Calculated properties

LAK on r2SCAN geometries predicts that an O atom (bonded to 1 In, 1 Ga and 1 Zn; 3.91 Å from the defect) at an O vacancy holding one H (charge -1; as H on metal; the missing O was bonded to 2 In and 1 Ga; nearest metals In at 1.9 Å, In at 2.5 Å, Ga at 3.1 Å, Ga at 3.7 Å and Ga at 3.8 Å) in non-crystalline InGaZnO4 (remark: such values missed their lab check; a learned potential made the glass; it may ionize in a larger cell; metals trap two of the electrons, and in HSE06 such forms are almost never as stable as charge +1) has a quadrupole coupling C_Q of ¹⁷O of 4.04 MHz.